DFT results

Crystal & Symmetry & System & Theory & Remark & Result \\
\hline
GeSiN2O & P21 & (001) surface, 9.6 Å film & r2SCAN+D3(BJ)-ATM & - & ionization energy 6.68 eV \\
In4Te3 & R-3m & neutral In vacancy (next to 6 Te), 28-atom cell & r2SCAN & - & D(E) averaged from about 0.4 eV below to about 0.4 eV above E_F 0.394 states/eV per atom \\
ordered Hf0.5Zr0.5SnSe4 & - & two-dimensional (2D) nanosheet & MACE-MPA-0 (machine-learned potential) & - & E_form -0.81 eV/atom \\
ordered Li3OCl0.5Br0.5 & P4/mmm & neutral Cl-on-Br antisite, vs. pure elements, 40 atoms/cell & r2SCAN & - & formation energy -0.54 eV \\
AgInS2 & Pna21 & (010) surface, 12.3 Å film & r2SCAN & - & ionization energy 6.05 eV \\
ordered Cd0.1Hg0.7Zn0.2Te & P1 & - & PBEsol & - & E_form -0.21 eV/atom \\
sinoite (Si2N2O) & - & - & PBE & - & B_0 131 GPa \\
Zr4Al2CN & P-3m1 & neutral Al interstitial, 32-atom cell, from the pure elements & LDA & doubtful: it includes the strain energy of another functional's geometry & formation energy -0.65 eV \\
ordered Mg0.5Zn0.5Se & P3m1 & (11-20) slab, slab thickness = 8.2 Å & AM05 & - & E_surf 0.36 J m-2 \\
Zn3S2Se & Cm & - & PBE & - & unit cell dimension a 14.52 Å; length of lattice vector b 3.915 Å; c-axis lattice parameter 9.344 Å \\
ordered NaTa0.5Nb0.5O3 & C2 & - & PBEsol & - & E_form -2.61 eV/atom \\
alpha′-Ag3In & Pm-3m & (111) surface, 9.8 Å film & PET-MAD-S 1.6 (machine-learned potential) & - & E_surf 0.71 J m-2 \\